trigonal MnCl (P$\bar{3}$m1) / r²SCAN+U+rVV10 / E$_{form}$ -0.94 eV/atom
ThUP2 (R-3m) / GGA-PBE / density 9.43 g cm⁻³ / formation energy ΔE$_{cp}$ relative to the most competing phases 3 meV atom⁻¹ / cohesive energy of the solid 6.16 eV/atom / DOS at the Fermi level 1.04 per eV per atom